formula, case, functional, remark, "log10 of the rate constant in cm³ molecule⁻¹ s⁻¹ (100 °C, high-pressure limit)", "log10 of the rate constant in cm³ molecule⁻¹ s⁻¹ (200 °C, high-pressure limit)", "log10 of the rate constant in cm³ molecule⁻¹ s⁻¹ (300 °C, high-pressure limit)", "log10 of the rate constant in cm³ molecule⁻¹ s⁻¹ (400 °C, high-pressure limit)"
protolysis reaction WCl₆(g) + CH₃C(O)OH(g) → W(CH₃C(O)O)Cl₅(g) + HCl(g), -, transition-state theory with Eckart tunneling on PBE0-D3(BJ)//ωB97X-D3(BJ), "the same calculation in ωB97M-V missed its lab check on rates; part of the path wasn't followed, so the barrier may be higher", -26.4, -23.9, -22.2, -21.0
the gas-phase protolysis Ru(MeCp)2 + CH3OH → Ru(CH3O)(MeCp) + MeCpH, MeCpH: 1-methylcyclopentadiene, transition-state theory with Eckart tunneling on ωB97M-V//ωB97X-D3(BJ), this method missed its lab check on rates, -43.2, -36.5, -32.5, -29.7